Computed values

When ordered BaHf0.5Zr0.5P2 (P4mm, no. 99) is calculated with MACE-MPA-0 (machine-learned potential), the elastic constant C11 is 14.72 GPa, the elastic constant C12 is 120.7 GPa, the elastic constant C13 is 27.79 GPa, the elastic constant C33 is 64.57 GPa and the elastic constant C44 is 9.82 GPa.
When AgLaSeTe (R3m, no. 160) is calculated with PET-MAD-S 1.6+D3(BJ) (machine-learned potential) (remark: doubtful: it relaxed to a cell whose proportions differ from the given one's by over 8%), the elastic constant C11 is 78.43 GPa, the elastic constant C12 is 54.82 GPa, the elastic constant C13 is 41.26 GPa, the elastic constant C33 is 62.74 GPa and the elastic constant C44 is 4.13 GPa.
When Ag2As2S6Sn (P-3, no. 147) is calculated with rev-vdW-DF2 (remark: doubtful: it relaxed to a cell whose proportions differ from the given one's by over 8%), the elastic constant C11 is 102.1 GPa, the elastic constant C12 is 42.74 GPa, the elastic constant C13 is 17.16 GPa, the elastic constant C33 is 6.60 GPa and the elastic constant C44 is -1.45 GPa.
When cubic Ag2O is calculated with PBEsol (remark: doubtful), the elastic constant C11 is 86.77 GPa, the elastic constant C12 is 87.17 GPa and the elastic constant C44 is -4.22 GPa.
We ran rigid-ion Morse (force field) on CaO4Zn3 (R3m, no. 160) (remark: doubtful: the cell is unstable against strain in DFT) and found that its elastic constant C11 is 139.6 GPa, its elastic constant C12 is 104.2 GPa, its elastic constant C13 is 84.96 GPa, its elastic constant C33 is 239.8 GPa and its elastic constant C44 is -43.69 GPa.
When Cd4La (I4/mmm, no. 139) is calculated with PET-OMAD-S (machine-learned potential), the elastic constant C11 is 48.70 GPa, the elastic constant C12 is 67.12 GPa, the elastic constant C13 is 49.03 GPa, the elastic constant C33 is 88.65 GPa and the elastic constant C44 is 27.18 GPa.
When Co2Cu2InTl (P-6m2, no. 187) is calculated with PET-OMat-S (machine-learned potential), the elastic constant C11 is 6.83 GPa, the elastic constant C12 is 277.0 GPa, the elastic constant C13 is 44.48 GPa, the elastic constant C33 is 221.7 GPa and the elastic constant C44 is 19.01 GPa.
When Co4GePb (P-6m2) is calculated with SevenNet-0 (machine-learned potential), the elastic constant C11 is -15.94 GPa, the elastic constant C12 is 307.9 GPa, the elastic constant C13 is 69.94 GPa, the elastic constant C33 is 225.2 GPa and the elastic constant C44 is -16.58 GPa.